{"formula": "NaVO2(OH)2", "sg": "Fdd2", "case": "gap: HSE06, wavelength: 589, thickness: 500", "xc": "an independent-particle absorption spectrum (r2SCAN, shifted to HSE06's gap)", "calculated height of the onset of absorption above the band gap [eV]": 0.07, "refractive index at 589 nm": 1.82, "birefringence at 589 nm": 0.137}
{"formula": "B2 HfRu (211) surface", "sg": "No. 221", "xc": "DFT-PBE", "work function [eV]": 3.53}
{"formula": "ErOs2", "sg": "No. 227", "xc": "DFT-r2SCAN", "remark": "4f moments left out", "net moment [μB/atom]": 0.00, "observed": "ErOs2 (P63/mmc): saturation moment per atom 1.77 μB"}
{"formula": "Hf2Ir (101) surface", "sg": "No. 140", "xc": "DFT-r2SCAN", "surface energy [J/m2]": 2.04}